Calculated properties

Q: What does r2SCAN give for ZrW2TiSi4 in Pm?
A: The density of states within about 0.2 eV of the Fermi level is 0.607 states/eV per atom.

Q: What does r2SCAN give for YSc2InN4 in Pmm2 (+2% biaxial strain in the (001) plane, other dimensions held)?
A: The mean distance to the nearest neighbour is 2.308 Å, the shortest distance from In to its first shell of neighbours is 2.369 Å and the longest distance from In to its first shell of neighbours is 2.436 Å.

Task: estimate the PBEsol result for a 2D sheet of Mn2AsPS6 (remark: doubtful).
Answer: ionization potential 4.86 eV

Experimentally, HfO2 (phase not stated) has a formation enthalpy of -273.6 kcal/mol (298.15 K, combustion calorimetry).
Q: What does SCAN give for HfO2 in P3121, #152 (remark: doubtful: it includes the strain energy of another functional's geometry)?
A: The energy of formation is -3.53 eV per atom.